Computed values

Q: What does r2SCAN-L give for CoIrGeSi3 (R3m)?
A: The formation energy is -0.28 eV/atom.

Task: estimate the GGA-PBEsol result for trigonal Ga2Al2N3As (P3m1, trigonal).
Answer: formation energy -0.57 eV/atom

Q: What does LDA give for tetragonal CoTeO (P4/nmm, tetragonal) (remark: doubtful: it includes the strain energy of another functional's geometry)?
A: The formation energy is -0.54 eV/atom.

Q: What does PET-MAD-S 1.6 (machine-learned potential) give for tetragonal AlGa2ZnBa (I-4m2, tetragonal)?
A: The formation energy is -0.44 eV/atom.

Task: estimate the PET-OMat-S (machine-learned potential) result for orthorhombic GeSi7C2 (Imm2, orthorhombic).
Answer: formation energy 0.18 eV/atom

Task: estimate the GGA-PBEsol result for cubic LaRbCs2F6 (Fm-3m, cubic).
Answer: formation energy -3.25 eV/atom

Q: What does GGA-PBEsol give for tetragonal RuTiHf2 (P4/mmm, tetragonal)?
A: The formation energy is -0.33 eV/atom.

Q: What does LDA give for α-quartz SiO2 (remark: doubtful: it includes the strain energy of another functional's geometry)?
A: The formation energy is -3.17 eV/atom.
Measurements on it find a formation enthalpy of -217.5 kcal/mol (α-quartz, rotating-bomb calorimetry).

Q: What does SOGGA give for triclinic C16H12N8O2 (P-1, triclinic) (remark: doubtful: it includes the strain energy of another functional's geometry)?
A: The formation energy is -0.04 eV/atom.

Q: What does LAK give for Au2InBi (P4/mmm)?
A: The formation energy is -0.08 eV/atom.

Task: estimate the BLYP result for Ti4Si3O (Cmmm) (remark: doubtful: it includes the strain energy of another functional's geometry).
Answer: formation energy -0.72 eV/atom

Q: What does LDA give for tetragonal AlNi2In (P4/mmm, tetragonal)?
A: The formation energy is -0.43 eV/atom.

Q: What does LDA give for orthorhombic Al4CuPtLa2 (Amm2, orthorhombic)?
A: The formation energy is -0.67 eV/atom.

Q: What does HSE give for tetragonal MnNaCsCl4Br2 (I-4m2, tetragonal)?
A: The formation energy is -1.33 eV/atom.

Q: What does LAK give for tetragonal Cu3CoMg4 (P4/mmm, tetragonal) (remark: doubtful: it includes the strain energy of another functional's geometry)?
A: The formation energy is 0.00 eV/atom.

Task: estimate the r²SCAN result for Cr3Cu7 (C2/m) (remark: not the ground state).
Answer: formation energy 0.28 eV/atom